Computed values

formula & space group & case & expt. & theory & ΔEf [eV atom⁻¹] \\
\hline
Li2(B2H7)(BH4) & Pmn21 & - & - & DFT (r2SCAN) & -0.27 \\
Mn6IrGa & Fm-3m & - & - & DFT (r2SCAN) & -0.23 \\
tetragonal LiMnSi & P4/nmm, #129 & - & - & DFT (r2SCAN) & -0.19 \\
Cs4SiTe4 & P-43m & - & - & r2SCAN+rVV10 & -0.98 \\
monoclinic Nb4VTe4 & P2/m, #10 & - & - & DFT (r2SCAN) & -0.46 \\
monoclinic La3GaP4 & P21/m, #11 & - & - & r2SCAN+rVV10 & -1.45 \\
monoclinic Y2MoN3 & C2/c, #15 & - & - & DFT (r2SCAN) & -1.32 \\
tetragonal Pt2CuHg2 & I4/mmm, #139 & - & - & DFT (r2SCAN) & -0.01 \\
orthorhombic Y8Si & Cmcm, #63 & - & - & DFT (r2SCAN) & -0.17 \\
orthorhombic SrZr3CS5 & Amm2, #38 & - & - & DFT (r2SCAN) & -1.75 \\
orthorhombic Cs4CuGaSe4 & I222, #23 & - & - & r2SCAN+rVV10 & -1.15 \\
triclinic CuPI5 & P1, #1 & - & - & r2SCAN+rVV10 & -0.08 \\
triclinic Ag2Zn3SiAs4 & P-1, #2 & - & - & DFT (r2SCAN) & -0.13 \\
orthorhombic Sr2Mg3S5 & Pmn21, #31 & - & - & DFT (r2SCAN) & -1.95 \\
trigonal Ga3N2 & P-3m1, #164 & - & - & DFT (r2SCAN) & -0.34 \\
TaVGe2 & Pbam & - & - & DFT (r2SCAN) & -0.27 \\
hexagonal ordered ZrSb0.5P0.5 & P63/mmc, #194 & - & - & DFT (r2SCAN) & -1.29 \\
body-centered tetragonal tin & I4/mmm, #139 & - & formation enthalpy -0.5 kcal/mol (II) & DFT (r2SCAN) & 0.23 \\
2Ha-tantalum diselenide & - & non-spin-polarized & - & r2SCAN+rVV10 & -0.93 \\
tetragonal In2WO7 & I4/m, #87 & - & - & r2SCAN+rVV10 & -1.77 \\
trigonal LiFe2Pd3Al6 & P-3m1, #164 & - & - & DFT (LDA) & -0.64 \\
orthorhombic MgAuInSe2 & Pccm, #49 & - & - & r2SCAN+rVV10 & -0.59 \\
monoclinic YCF7 & P21, #4 & - & - & r2SCAN+rVV10 & -3.08 \\
monoclinic Ca2La3Ge5 & C2/m, #12 & - & - & DFT (r2SCAN) & -0.86 \\